First-principles data

According to DFT (r2SCAN), Ti_Hf (next to 1 C and 5 N) in ZrHf2CN2 (space group I4mm, tetragonal) (25% Ti doping) has a cell length a of 3.215 angstrom, a cell length c of 13.63 angstrom, a mean dopant–neighbour distance over the 6 closest atoms of 2.256 angstrom and a ΔV/V (per-atom volumes) of -2.244 %. According to DFT (r2SCAN), Ru2CoHf3B3 (space group Amm2, orthorhombic) (remark: doubtful: it includes the strain energy of another functional's geometry) has an E_f of -0.76 eV atom⁻¹. At the DFT-PBE level, IrTiSi2(010) (space group P2_1/m, monoclinic) (slab thickness = 4.0 Å) shows a work function φ of 4.75 eV. According to r²SCAN+rVV10, a sheet of In2TeSe (space group R3m) (2 layers) has a CBM depth below vacuum of 4.27 eV. At the DFT (LDA) level, neutral O_i in NbHfC2 (space group R-3m, rhombohedral) (28-atom supercell, elemental reference states) (remark: doubtful: it includes the strain energy of another functional's geometry) shows a defect formation energy of 0.23 eV. At the DFT (r2SCAN) level, Cd_In in epsilon-InAu3 (25% Cd doping) shows a cell length a of 4.778 angstrom, a unit cell dimension b of 5.820 angstrom, a cell length c of 5.274 angstrom, a mean dopant–neighbour distance over the 12 closest atoms of 2.956 angstrom and a ΔV/V (per-atom volumes) of -0.544 %. At the revTPSS level, the (10-10) surface of HgS (space group P63mc) (3.6 Å film) shows a computed VBM–CBM gap of 1.01 eV. Experiment gives bulk HgS (P3121) a band gap of 2.1 eV (red form). According to DFT-PBE, neutral V_Te (site 1 of 3) in ordered ZnSe0.5Te0.5 (space group P3m1, trigonal) (36-atom supercell) has a computed widest band gap in the vicinity of the Fermi level of 0.457 eV and a computed gap between the highest occupied and lowest unoccupied levels of 0.457 eV. Measurements on undoped ZnSe0.5Te0.5 (alloy, F-43m) find a band gap of 2.12 eV. According to rev-vdW-DF2, Si_Sb (next to 2 Se and 4 Te) in ordered Sb2Se0.5Te2.5 (space group P2/m, monoclinic) (25% Si doping) has a computed gap between the highest occupied and lowest unoccupied levels of 0.000 eV. According to PBE+D3(BJ), a sheet of MgGeBr6 (space group R3, rhombohedral) (2-layer) (remark: doubtful) has an effective mass of electrons of 0.80 m0. According to PET-OMat-S (machine-learned potential), wurtzite AlAs (space group P63mc) has a compression modulus of 67 GPa. Measurements on AlAs (F-43m) find a bulk modulus of 77.2 GPa. According to DFT-PBE, Ga2InPAs2 (space group Imm2, orthorhombic) has a computed VBM–CBM gap of 0.32 eV. At the DFT-PBEsol level, Pb substituting for Cu (site 1 of 3) in AgCu8N3 (space group Cmmm) (1 in 16) shows a cell length a of 5.432 angstrom, a unit cell dimension b of 16.47 angstrom, a cell length c of 3.952 angstrom, a mean dopant–neighbour distance over the 2 closest atoms of 2.582 angstrom and a ΔV/V (per-atom volumes) of 4.814 %. According to PET-MAD-S 1.6 (machine-learned potential), Br_S (site 3 of 3) in ordered MoS0.75Te1.25 (space group Pm, monoclinic) (sublattice concentration 1/6) (remark: doubtful: it includes the strain energy of another functional's geometry) has an energy of substitution of 1.08 eV. According to DFT (r2SCAN), Mn_Fe in Ni3Co3FeGe (space group P4mm, tetragonal) (sublattice concentration 1/4) has a density of states within about 0.4 eV of the Fermi energy of 0.699 states/eV per atom, a spin polarization around the Fermi energy of -50.14 %, a cell spin magnetic moment of 36.59 Bohr magnetons and a largest atomic spin magnetic moment of 3.228 Bohr magnetons. According to r²SCAN+rVV10, Mg4Ir10CoNiB4 (space group P4/m) has a density of states within about 0.4 eV of the Fermi energy of 0.419 states/eV per atom, a spin polarization around the Fermi energy of -18.97 % and a largest atomic spin magnetic moment of 2.241 Bohr magnetons.